According to r2SCAN+rVV10, triclinic C11H10CdN2O5 (P-1, #2) has a B/G of 2.43, a compressional wave velocity of 3.68 km s⁻¹, a transverse sound velocity of 1.90 km s⁻¹, a mean sound velocity vm of 2.13 km s⁻¹, a Debye temp. of 297 K and a minimum lattice thermal conductivity of 0.92 W/mK.